Compound, Space group, Functional, Remark, Harmonic average of the effective mass of holes over crystal directions [m_0]
Sr2ZrSnO6, P4/mmm, PBE, doubtful, 1.395